Computed values

In the lab, CuLaSe2 (monoclinic, P21/c) shows a density of 6.65 g/cm³ (X-ray). With DFT (r2SCAN), we obtain for CuLaSe2 in P3m1, #156 a density of 5.85 g/cm³, an energy above competing phases of 96 meV/atom and a cohesive energy of 4.67 eV/atom.